1T-titanium diselenide (P-3m1), 2D slab, 4 layers by r2SCAN -> work function φ 5.49 eV
MgGaAlSe4 (I-4), neutral Se-on-Mg antisite defect (Se_Mg), 35-atom cell, from the pure elements by AM05 (remark: doubtful: it includes the strain energy of another functional's geometry) -> formation energy 3.67 eV
CoPtNi (P3m1), neutral Co-on-Ni antisite, 27-atom cell, from the pure elements by r2SCAN (remark: doubtful: it includes the strain energy of another functional's geometry) -> formation energy -0.13 eV
SnPtSSe3 (P3m1), Br replacing S (Br_S), 1 in 4 by vdW-DF-C09 (remark: doubtful: it includes the strain energy of another functional's geometry) -> substitution energy -0.18 eV
Mg2AsI (R3m), (11-20) surface, 11.2 Å film by PW91 -> conduction band minimum below the vacuum level 3.74 eV
LaCo2Ge (R-3m), (11-20) surface, 6.1 Å film by LDA -> computed bandgap 0.00 eV
Na4MgZnSi2O8 (P1) by MACE-MPA-0 (machine-learned potential) -> heat of formation -2.44 eV atom⁻¹
Bi2ZnS4 (I-42d) by PET-OMAD-S (machine-learned potential) -> heat of formation -0.45 eV atom⁻¹
HfSSe (C2/m), 2D slab, 3 layers by r2SCAN+D3(BJ) -> average electron effective mass 0.37 m_e
rutile chromium dioxide, neutral interstitial O (O_i), 24-atom cell, O-rich by PBEsol -> formation energy 2.81 eV
double perovskite BYNO, (110) surface, 11.9 Å film by WC -> conduction band minimum below the vacuum level 2.18 eV
LaSO (Cmce), (110) surface, 5.4 Å film by PBE -> conduction band minimum below the vacuum level 1.97 eV
Ta4WTiC6 (C2/m) by SevenNet-0 (machine-learned potential) -> Hill shear modulus 102.2 GPa, Young's modulus E in the Hill approximation 276.4 GPa, ν (Hill average) 0.352, longitudinal wave velocity of the polycrystalline aggregate 5.879 km s⁻¹, isotropic aggregate VS 2.806 km s⁻¹, elastic Debye temperature θD 423.1 K
FeCoNi (I4mm), (100) surface, 6.1 Å film by WC -> computed bandgap 0.00 eV
CoAgAl4 (R-3m), (11-20) surface, 6.2 Å film by r2SCAN -> work function φ 4.51 eV
In2NAs (P3m1), (11-20) surface, 5.8 Å film by PBEsol -> specific surface energy 0.47 J/m^2